DFT results

CuBSSe (I212121); DFT (r2SCAN); ΘD (elastic) 459.8 K
orthorhombic ZnGeSbAs (No. 24); DFT-LDA; ΘD (elastic) 280.5 K
tetragonal intermetallic WPtNi2 (No. 119); DFT (PBEsol); ΘD (elastic) 378.4 K
orthorhombic intermetallic Zr2NiPt (No. 26); MACE-MPA-0 (machine-learned potential); ΘD (elastic) 255.5 K
triclinic rubidium potassium bromide (RbK2Br3) (No. 1); PET-OMAD-S+D3(BJ) (machine-learned potential); ΘD (elastic) 151.5 K
orthorhombic intermetallic Sr2Ag (No. 62); DFT (PBEsol); ΘD (elastic) 149.0 K
tetragonal Zn2SiO4 (No. 121); DFT (PBEsol); ΘD (elastic) 417.3 K; vs experiment: Zn2SiO4 (willemite, R-3): Debye temperature 815 K (298 K, calorimetric, effective value from room-temperature heat capacity)
orthorhombic intermetallic Ni2AuGa (No. 51); DFT (PBEsol); ΘD (elastic) 281.5 K
monoclinic Ti2SiGe3 (No. 6); DFT (r2SCAN); ΘD (elastic) 501.3 K
monoclinic cesium barium mercury sulfide (Cs2BaHg2S4) (No. 12); PET-OMAD-S (machine-learned potential); ΘD (elastic) 151.9 K
orthorhombic Ba4TeSeH4 (No. 65); hybrid DFT (HSE06); ΘD (elastic) 208.2 K
V3Cr (C2/m); DFT (PBEsol); ΘD (elastic) 343.3 K